First-principles data

Co₂HfV₂ (I4/mmm)
functional: PET-OMat-S (machine-learned potential)
atomic volume: 15 Å³ per atom